{"compound": "monoclinic TlCs2As", "space_group": "P21/m", "method": "AM05", "calculated widest gap near the Fermi level [eV]": 0.307, "calculated gap between filled and empty levels [eV]": 0.307}
{"compound": "monoclinic Al2In4P5As", "space_group": "Cm", "system": "neutral In vacancy (V_In) (site 2 of 4), 48-atom cell", "method": "HSE06 hybrid DFT", "calculated widest gap near the Fermi level [eV]": 0.817, "calculated gap between filled and empty levels [eV]": 0.634, "net spin moment of the cell [μB]": 3, "largest spin moment on one atom [μB]": 0.460}
{"compound": "tetragonal ZnPdYGe2", "space_group": "I-4m2", "system": "Li incorporated on the Pd sublattice (Li_Pd), 1 in 5", "method": "HSE06 hybrid DFT", "substitution energy [eV]": 1.0}
{"compound": "IrBiS", "space_group": "Pca21", "system": "(100) surface, 9.2 Å film", "method": "rVV10", "work function [eV]": 4.7}
{"compound": "(11-20) hexagonal VZr2C surface", "space_group": "P63/mmc", "system": "6.4 Å film", "method": "r2SCAN meta-GGA", "remark": "doubtful", "magnetic moment [μB per atom]": 0.3}
{"compound": "(001) monoclinic TiSiO4 surface", "space_group": "P21/c", "system": "9.5 Å film", "method": "HISS", "calculated smallest direct gap [eV]": 4.582}
{"compound": "Mn3Cu4Ge2", "space_group": "P-62m", "system": "(10-10) surface, 6.0 Å film", "method": "SevenNet-0 (machine-learned potential)", "surface energy [J/m²]": 1.1}
{"compound": "TiNbNi", "space_group": "Ima2", "system": "(010) surface, 12.1 Å film", "method": "optB86b-vdW", "work function [eV]": 3.8}